Task: estimate the HSE06 ΔSCF on r2SCAN+rVV10 geometries result for a surface Hf atom (bonded to 6 O, and to C of the adsorbate; 1.4 Å below the adsorbate-free surface's top heavy atom) beside intact adsorbed AlMe3 on OH-terminated amorphous HfO2 (6.7 OH nm⁻²) (coverage 0.84 × 10¹⁴ cm⁻²) (remark: its lab check passed, but had no case like this; one small patch, and a learned potential made the glass; its calibration, in a metal, may not carry over; a bond of the surface opens; less sure for a transition metal in a compound).
Answer: core-level Hf 4f7/2 binding energy (from the vacuum level of the adsorbate-free surface, calibrated to one measured line) 21.43 eV